Calculated properties

Compound; Symmetry; Case; Method; Remark; Result
Ag₂F₄Mn; Fmmm; -; PET-OMat-S (machine-learned potential); -; volume 15.6 Å³/atom
Ga₃Sr; Pm3̄m; -; MACE-MPA-0 (machine-learned potential); -; "shear modulus (Hill average) 22.92 GPa; Young's modulus (Hill average) 56.26 GPa; elastic constant C11 58.54 GPa; elastic constant C12 22.34 GPa; elastic constant C44 26.84 GPa; Poisson's ratio (Hill average) 0.228"
α-Bi₂Rh; -; ε_biax = +1.5% in the (001) plane; LAK; -; density of states within about 0.4 eV of the Fermi level 0.305 states/eV per atom
CNNb₂; Fd3̄m; -; r2SCAN; doubtful; energy relative to the R-3m order 7.553 meV/atom
ordered Ga₀.₅Al₀.₅N; Pmn2₁; -; RPBE; -; energy of formation -0.72 eV/atom
W2MoO9; P4/mmm; at 8 GPa; LDA; -; density of states within about 0.4 eV of the Fermi level 0.219 states/eV per atom
BiSSbTe₂; R3m; -; LDA; -; calculated smallest direct gap 0.158 eV
Al₂LaO₆Y; I4̄2m; ε_biax = -1.5% in the (001) plane; PBE; doubtful; hole mass (harmonic mean over directions) 1.001 m_e